Simulation summary

DFT (r2SCAN) run on C5MoZr4 (space group R-3m), +1.6% axial strain in the [0001] direction finished: calculated band gap = 0.00 eV